DFT results

Bi2MoO6 in P42/mnm, No. 136
functional: DFT-r2SCAN
nearest-neighbour bond length d(Mo–O): 1.92 Å
nearest-neighbour bond length d(Bi–O): 2.28 Å

Rb2KPa3S8 in R3m, No. 160
functional: r2SCAN+rVV10
nearest-neighbour bond length d(Pa–S): 2.67 Å
nearest-neighbour bond length d(K–S): 3.06 Å
nearest-neighbour bond length d(Rb–S): 3.14 Å

Sc2CrFe3 in P63/mmc, No. 194
functional: DFT-r2SCAN
distance between nearest iron atoms: 2.43 Å
nearest-neighbour bond length d(Cr–Fe): 2.55 Å
nearest-neighbour bond length d(Sc–Fe): 2.94 Å

dialuminum trisulfide in Fddd, No. 70
functional: DFT-r2SCAN
nearest-neighbour bond length d(Al–S): 2.36 Å

Ag2PdAuI6 in P-1, No. 2
functional: r2SCAN+rVV10
nearest-neighbour bond length d(Pd–I): 2.63 Å
nearest-neighbour bond length d(Au–I): 2.71 Å
nearest-neighbour bond length d(Ag–I): 2.90 Å

Tl4MgNi4O12 in P1
functional: r2SCAN+U
nearest-neighbour bond length d(Ni–O): 1.85 Å
nearest-neighbour bond length d(Mg–O): 1.95 Å
nearest-neighbour bond length d(Tl–O): 2.13 Å

Pt3GeBi5 in P31m
functional: r2SCAN+rVV10
nearest-neighbour bond length d(Pt–Ge): 2.50 Å
nearest-neighbour bond length d(Pt–Bi): 2.78 Å

Ca2Pt2Ga3Sn in Cm, No. 8
functional: DFT-r2SCAN
nearest-neighbour bond length d(Pt–Ga): 2.60 Å
nearest-neighbour bond length d(Pt–Sn): 2.72 Å
nearest-neighbour bond length d(Ca–Pt): 2.91 Å

K2Pb(SeO4)2 in R-3m, No. 166
functional: DFT-r2SCAN
nearest-neighbour bond length d(Se–O): 1.64 Å
nearest-neighbour bond length d(K–O): 2.63 Å
nearest-neighbour bond length d(Pb–O): 2.64 Å

Y2Ni5Cu5 in Pmmm, No. 47
functional: DFT-r2SCAN
distance between nearest nickel atoms: 2.42 Å
nearest-neighbour bond length d(Ni–Cu): 2.43 Å
nearest-neighbour bond length d(Y–Ni): 2.80 Å

Sr2CaGa in I-4
functional: DFT-r2SCAN
nearest-neighbour bond length d(Ca–Ga): 3.22 Å
nearest-neighbour bond length d(Sr–Ga): 3.30 Å

Pd4AuS in C2/c, No. 15
functional: DFT-r2SCAN
nearest-neighbour bond length d(Pd–S): 2.30 Å
nearest-neighbour bond length d(Pd–Au): 2.76 Å